compound & space group & theory & result \\
\hline
hexagonal Ti$_{5}$Si$_{3}$ & - & revPBE+D3 & spin moment of Ti 0.00 μB \\
L12 PdCu3 & Pm-3m & HSE06+D3 & energy of formation -0.14 eV per atom \\
LiCrGe2O6 & P21/c & RPBE & energy of formation -1.66 eV per atom \\
1T-TiSe$_{2}$ & - & revTPSS & bulk modulus 27 GPa \\